First-principles data

When an O atom (bonded to 4 In; 3.54 Å from the defect) at an O vacancy (charge 0; the missing O was bonded to 1 In, 1 Ga and 1 Zn; nearest metals Ga at 1.5 Å, In at 1.9 Å, Zn at 3.0 Å, Zn at 3.4 Å and Zn at 3.7 Å) in amorphous InGaZnO4 of low density (5.24 g/cm³) is calculated with LAK on r2SCAN geometries (remark: such values missed their lab check; a learned potential made the glass), the quadrupole coupling C_Q of ¹⁷O is 1.84 MHz. We ran ωB97M(2)//PBE0-D3(BJ) on the gas-phase reaction SF4 → SF3 + F (remark: not checked against measurements) and found that its bond dissociation enthalpy at 298 K is 392.0 kJ/mol. When interstitial H in zinc-blende AlAs (F-43m) (charge +1, no free-carrier scattering) is calculated with r2SCAN + T-matrix and Boltzmann transport (remark: this method missed its lab check on dopants that give free carriers; the defect's scattering is probably a little low; rough, as an atom is too loosely held to be harmonic), the threshold defect concentration (lowering the lattice thermal conductivity at 300 K by 10%) is 2.7e+18 cm⁻³ and the threshold defect concentration (lowering the lattice thermal conductivity at 300 K by 50%) is 4.2e+19 cm⁻³. When aluminum diffusion via vacancies in ZrB2 (P6/mmm, hexagonal) (Zr-site substitutional–vacancy pair, vacancy also on the Zr site) is calculated with r²SCAN, the Bader charge of Al (at the transition state) is 1.91 e, the magnetic moment of Al (at the transition state) is 0.0 μB, the relaxation volume (at the transition state) is -1.5 Å³, the shortest Al-B distance (at the transition state) is 2.29 Å and the shortest Al-Zr distance (at the transition state) is 2.69 Å. When the CH3Cl adsorbate on the Al/Ir-terminated IrAl(110) facet is calculated with r2SCAN+rVV10//rev-vdW-DF2 (remark: the same calculation in rev-vdW-DF2 missed its lab check), the adsorption energy (negative if bound) is -0.57 eV and the formation energy (against CH4(g), HCl(g) and H2(g)) is 0.37 eV. We ran r²SCAN on F at the fcc Rh Σ9 (221)[1-10] symmetric tilt GB (one solute per 0.87 nm² of GB, occupying the most loosely packed Rh site) (remark: this method missed its lab check) and found that its segregation energy from a substitutional site in bulk Rh (negative if bound) is -1.23 eV. When the reaction C2H2N3* + H2O → triazole + OH* at a full inhibitor layer of 1,2,4-triazole (bound by triazole + OH* → C2H2N3* + H2O; 3.4 per nm²) on a-SiO2 with an OH site density of 4.1 sites/nm² (1.45 nm² supercell, gas pressure 10 Pa) is calculated with transition-state theory on optB88-vdW//r2SCAN+rVV10 (remark: r2SCAN+rVV10 missed its lab check on layers' densities and losses; one patch of a glass that a learned potential made; the slab has a lower form), the Arrhenius activation energy of the reaction from the adsorbed state (250 °C) is 0.21 eV, the log10 of the rate constant of the reaction from the adsorbed state in s⁻¹ (250 °C) is 11.1, the log10 of the reverse rate constant in s⁻¹ (250 °C) is 5.6, the Arrhenius activation energy of desorption of the gaseous product (250 °C) is 0.65 eV, the log10 of the rate constant of desorption of the gaseous product in s⁻¹ (250 °C) is 10.4 and the log10 of the reaction probability per collision (250 °C) is -1.0. We ran r²SCAN on non-defect In-O bond near the interface of a-InGaZnO4 covered by a-Al2O3 (2.0 Å into the amorphous InGaZnO4 from interface 1, total charge 0, reaction: among the atoms of In-O + HF, a step that breaks In-O, In-O, In-O, In-O, Zn-O, O-Al and O-H and forms In-O, In-O, In-F, In-O, O-Al, O-Al and O-H) (remark: one path at one site in one model; a more direct path may be much lower; only H's modes are counted; not checked against measurements) and found that its zero-point correction to the forward barrier (with hydrogen) is -0.065 eV, its zero-point correction to the forward barrier (with deuterium) is -0.046 eV, its zero-point correction to the reverse barrier (with hydrogen) is -0.064 eV, its zero-point correction to the reverse barrier (with deuterium) is -0.045 eV, its zero-point correction to the reaction energy (with hydrogen) is -0.001 eV and its zero-point correction to the reaction energy (with deuterium) is 0.000 eV. We ran detailed balance with unit sticking on RPBE//rev-vdW-DF2 on SiF2 on Si-terminated Mo5Si3(110) (remark: the same calculation in rev-vdW-DF2 missed its lab check on binding energies) and found that its log10 of the desorption rate constant in s⁻¹ (200 °C) is -1.0, its log10 of the desorption rate constant in s⁻¹ (300 °C) is 2.1 and its log10 of the desorption rate constant in s⁻¹ (400 °C) is 4.2. We ran ωB97X-D3(BJ) on gaseous Ir(PF3)4⁻ (singlet, anion of: tetrakis(trifluorophosphine)iridium) and found that its Ir-P distance (center to ligand) is 2.166 Å, its smallest P-Ir-P angle is 109 degrees and its largest P-Ir-P angle is 110 degrees. When PH3 on suspended monolayer hexagonal BN (molecularly adsorbed at 0.74 per nm²) is calculated with rev-vdW-DF2//r2SCAN+rVV10 (remark: not checked against measurements), the adsorption energy (negative if bound) is -0.18 eV. We ran HSE06 on r2SCAN geometries on an H atom (of a hydroxyl; nearest O at 0.991 and 1.68 Å; its O has In at 2.13 Å (which has 6 O), In at 2.35 Å (6 O), In at 2.63 Å (6 O)) at an O vacancy holding two H (charge +2; as one H on metal and a hydroxyl; the missing O was bonded to 3 In; nearest metals In at 1.8 Å, In at 2.5 Å, In at 2.7 Å, Zn at 3.3 Å and In at 3.5 Å) in a-In–Ga–Zn–O with cation ratio In:Ga:Zn = 3:1:1 (remark: such values missed their lab check, which had only other elements; a learned potential made the glass) and found that its quadrupole coupling C_Q of ²H is 0.212 MHz and its field-gradient asymmetry η is 0.07.